Q: What does HSE06 give for the (100) surface of SrMgGaGe2 (I-4m2) (8.6 Å film) (remark: doubtful: it includes the strain energy of another functional's geometry)?
A: The surface energy is 0.78 J/m2.

Task: estimate the PBEsol result for YRh$_2$Zn$_4$ (100) (P4$_2$/mnm, no. 136) (3.7 Å slab).
Answer: surface energy 1.57 J/m2

Task: estimate the HSE06 result for MgIn$_2$As$_2$ (0001) (P6$_3$/mmc, no. 194) (8.6 Å slab) (remark: doubtful: it includes the strain energy of another functional's geometry).
Answer: surface energy 0.88 J/m2

Task: estimate the HSE06 result for YIrBi (10$\bar{1}$0) (P$\bar{6}$2m, no. 189) (6.6 Å slab) (remark: doubtful: it includes the strain energy of another functional's geometry).
Answer: surface energy 1.09 J/m2

Q: What does HSEsol give for the (11-20) surface of MgCd2STe2 (P3m1) (4.4 Å film) (remark: doubtful: it includes the strain energy of another functional's geometry)?
A: The surface energy is 0.26 J/m2.

Task: estimate the HSE06 result for MoCoP (100) (Pnma, no. 62) (11.5 Å slab) (remark: doubtful: it includes the strain energy of another functional's geometry).
Answer: surface energy 3.37 J/m2

Q: What does r2SCAN give for the (010) surface of In2ZrF6 (C2/m) (7.7 Å film)?
A: The surface energy is 0.14 J/m2.

Q: What does PET-MAD-S 1.6 (machine-learned potential) give for Cs$_3$GaF$_6$ (11$\bar{2}$0) (R$\bar{3}$, no. 148) (10.1 Å slab) (remark: doubtful: the cells may differ in a second way, such as a distortion that only some of them made, so their differences needn't come from the stated change)?
A: The surface energy is 0.33 J/m2.

Task: estimate the r2SCAN result for AgInSe$_2$ (11$\bar{2}$0) (R3m, no. 160) (4.3 Å slab).
Answer: surface energy 0.20 J/m2

Task: estimate the PBEsol result for Ti$_4$MoN$_4$ (100) (I4/m, no. 87) (9.9 Å slab).
Answer: surface energy 2.53 J/m2

Q: What does SevenNet-0 (machine-learned potential) give for the (010) surface of Pb4SnS3Se2 (Cm) (6.3 Å film)?
A: The surface energy is 0.33 J/m2.

Q: What does HSE06 give for MgLa$_2$NbO$_6$ (11$\bar{2}$0) (R$\bar{3}$, no. 148) (11.4 Å slab) (remark: doubtful: it includes the strain energy of another functional's geometry)?
A: The surface energy is 0.66 J/m2.

Q: What does SevenNet-0 (machine-learned potential) give for the (110) surface of ZrCu2Ga (Fm-3m) (8.7 Å film)?
A: The surface energy is 1.24 J/m2.

Q: What does r2SCAN give for ZrAg$_5$ (110) (P4/mmm, no. 123) (8.3 Å slab)?
A: The surface energy is 1.20 J/m2.

Task: estimate the EAM (force field) result for Ag$_2$Cu$_3$ (001) (I4/mmm, no. 139) (8.7 Å slab).
Answer: surface energy 0.96 J/m2

Task: estimate the r2SCAN result for the (110) surface of CaYCu2Ga4 (Amm2) (3.6 Å film).
Answer: surface energy 1.09 J/m2

Q: What does r2SCAN give for the (110) surface of WCr8 (I4/mmm) (6.1 Å film)?
A: The surface energy is 3.65 J/m2.

Task: estimate the EAM (force field) result for the (001) surface of AuCu (I41/amd) (12.0 Å film).
Answer: surface energy 1.43 J/m2

Task: estimate the SevenNet-0 (machine-learned potential) result for the (110) surface of SrMoF6 (I4/m) (4.3 Å film).
Answer: surface energy 0.34 J/m2

Task: estimate the HSE06 result for Rh$_8$Ni (110) (I4/mmm, no. 139) (22.5 Å slab) (remark: doubtful: it includes the strain energy of another functional's geometry).
Answer: surface energy 2.58 J/m2

Task: estimate the HISS result for La$_2$CoPtGe$_4$ (010) (Amm2, no. 38) (10.7 Å slab) (remark: doubtful: it includes the strain energy of another functional's geometry).
Answer: surface energy 1.41 J/m2

Task: estimate the r2SCAN result for the (010) surface of PdAu3In (Cmcm) (10.7 Å film).
Answer: surface energy 1.03 J/m2

Q: What does PET-OMAD-S (machine-learned potential) give for HfTiN$_2$ (11$\bar{2}$0) (P6$_3$/mmc, no. 194) (7.7 Å slab)?
A: The surface energy is 2.65 J/m2.

Task: estimate the LDA result for Mg$_2$LaPt$_2$ (100) (I4/mmm, no. 139) (4.1 Å slab) (remark: doubtful: it includes the strain energy of another functional's geometry).
Answer: surface energy 1.19 J/m2

Task: estimate the LDA result for SrRuAgP (100) (P4/nmm, no. 129) (6.0 Å slab) (remark: doubtful: it includes the strain energy of another functional's geometry).
Answer: surface energy 1.37 J/m2

Q: What does rev-vdW-DF2 give for rock-salt SrPo (110) (11.9 Å slab) (remark: doubtful: it includes the strain energy of another functional's geometry)?
A: The surface energy is 0.67 J/m2.

Q: What does HSE06 give for In$_2$HfO$_5$ (001) (Cmcm, no. 63) (16.1 Å slab)?
A: The surface energy is 1.10 J/m2.

Task: estimate the PBEsol result for MgY$_3$Ir$_3$Zn$_2$ (010) (Amm2, no. 38) (6.1 Å slab).
Answer: surface energy 1.60 J/m2

Task: estimate the PBEsol result for L12 TmAl$_3$ (111) (4.8 Å slab).
Answer: surface energy 1.31 J/m2

Task: estimate the vdW-DF-cx result for OsRuP$_4$ (110) (P2/m, no. 10) (10.1 Å slab) (remark: doubtful: it includes the strain energy of another functional's geometry).
Answer: surface energy 2.01 J/m2

Task: estimate the r2SCAN result for Ag$_7$Cu$_2$ (0001) (R$\bar{3}$, no. 148) (13.6 Å slab).
Answer: surface energy 0.89 J/m2

Task: estimate the r²SCAN+rVV10 result for Ta$_4$Nb$_5$Rh (110) (P4/mmm, no. 123) (9.2 Å slab) (remark: doubtful: it includes the strain energy of another functional's geometry).
Answer: surface energy 2.68 J/m2